Computed values

missing O atom near the interface of amorphous Al2O3 with amorphous In3GaZn2O8, 5.2 Å into the amorphous Al2O3 from interface 1 / HSE06 (remark: one site in one model; one charge is only metastable; a nearby site is lower; a lower state of another sort isn't counted; a lower structure may be missing; this method missed its lab check) / E(+2/+1) − EV, with EV of amorphous In3GaZn2O8 3.89 eV / E(+2/0) − EV, with EV of amorphous In3GaZn2O8 3.52 eV
missing O atom near the interface of amorphous HfO2 with amorphous In3GaZn2O8, 5.0 Å into the amorphous In3GaZn2O8 from interface 1, at a site bonded to 3 Ga + 1 Zn / HSE06 (remark: one site in one model; one charge is only metastable; the glass itself may hold the carrier; the defect moves or rebonds away from this site; a lower structure may be missing; this method missed its lab check) / E(+2/0) − EV, with EV of amorphous In3GaZn2O8 3.08 eV / trap level (+2/0) below EC of a-In3GaZn2O8 -0.82 eV / E(+2/0) − EV, with EV of amorphous HfO2 3.29 eV / trap level (+2/0) below EC of a-HfO2 2.26 eV